Computed values

reaction of SiF3–OSiH3 (model compound for SiO2) with H3PO4 and the H3O⁺ ion that cleaves the Si–O linkage in water, 3 further explicit waters, etchant at 1 mol/L, its parts already together, associative path by r²SCAN-D4/SMD//B3LYP-D4 (remark: this method missed its lab check; no saddle was found, so a constrained structure stands in for it) → Gibbs energy of the third transition state relative to the separated reactants (Si-O breaks, 25 °C) 56.7 kJ/mol
NH3-assisted hydrolysis of the Si–Si bond in the silicon cluster model Si(SiH3)2F-SiH3 in aqueous solution, 3 further explicit waters, etchant at 1 mol/L, associative path by ωB97M-V/C-PCM//B3LYP-D4 (remark: this method missed its lab check; in ωB97M-V/SMD it lies below a neighboring minimum, so is no barrier from that side) → Gibbs energy of the third transition state relative to the separated reactants (H transfer, 25 °C) 52.0 kJ/mol